First-principles data

1. reaction Mo((CH3)3CN)2(N(CH3)2)2* → Mo(CH3C(CH2)(CH3)N)((CH3)3CN)(N(CH3)2)2* + H* on Mo(110) precovered with 9.1 O per nm², surface cell area 1.75 nm²: harmonic transition-state theory on rev-vdW-DF2 (remark: this method missed its lab check on clean surfaces' barriers; the layer rearranges into a higher form than its reference, and a lower one may exist; may be too fast, as any rise to the separated fragments isn't counted) log10(k1/s⁻¹), forward step, T = 200 °C 0.6, log10(k1/s⁻¹), forward step, T = 300 °C 2.8, log10(k1/s⁻¹), forward step, T = 400 °C 4.3
2. loss of the cyclic CCHCHCHCHCH ligand from adsorbed Ru(cyclo-CCHCHCHCHCH) to the Ru(10-15) surface, leaving Ru*: harmonic transition-state theory on optB88-vdW//rev-vdW-DF2 (remark: the same calculation in rev-vdW-DF2 missed its lab check on barriers; no saddle, and the path may rise further) log10(k1/s⁻¹), forward step, T = 200 °C 9.4, log10(k1/s⁻¹), forward step, T = 300 °C 9.9, log10(k1/s⁻¹), forward step, T = 400 °C 10.3, common logarithm of the rate constant of the back reaction in s⁻¹ per site, at 300 °C and unit coverages 9.7
3. bond scission of adsorbed CHOH that gives COH* and H* on rhodium (111): harmonic transition-state theory on rev-vdW-DF2 (remark: this method missed its lab check on barriers) log10(k1/s⁻¹), forward step, T = 200 °C 13.0, log10(k1/s⁻¹), forward step, T = 300 °C 13.0, log10(k1/s⁻¹), forward step, T = 400 °C 13.0, common logarithm of the rate constant of the back reaction in s⁻¹ per site, at 300 °C and unit coverages 4.1
4. bond scission of adsorbed IrO(CH2CHCHCH2) that gives Ir(CH2CHCHCH2)* and O* on iridium (211): harmonic transition-state theory on optB88-vdW//rev-vdW-DF2 (remark: the same calculation in rev-vdW-DF2 missed its lab check on barriers; the barrier may be far too high, as the path may not begin at the reactant's lowest pose) log10(k1/s⁻¹), forward step, T = 200 °C 6.3, log10(k1/s⁻¹), forward step, T = 300 °C 7.5, log10(k1/s⁻¹), forward step, T = 400 °C 8.3, common logarithm of the rate constant of the back reaction in s⁻¹ per site, at 300 °C and unit coverages 1.4